We ran r²SCAN on Rh3Pt5 (P4/mmm) and found that its shortest Rh–Pt distance is 2.74 angstrom.

When intermetallic Fe2Ni5Rh4 (#12) is calculated with r²SCAN, the E_form is -0.04 eV/atom.

We ran r²SCAN on Ti3Ru4Al (I4/mmm) and found that its density of states at the Fermi energy is 0.33 per eV per atom.

When the 99Ru Mössbauer spectrum of Sr3MgRu2O9 (P21/c) is calculated with r²SCAN, the average Mössbauer isomer shift (IS) referenced to ruthenium metal is 0.07 mm/s.